α-cristobalite SiO2(101) with 4.9 single Si-OH groups per nm², reaction O-H* + B(OEt)3 → O-B(OEt)2* + EtOH (first ligand exchange), 1.63 nm² surface cell; r2SCAN+rVV10; Bader charge of the reacting B atom at the transition state: 2.44 e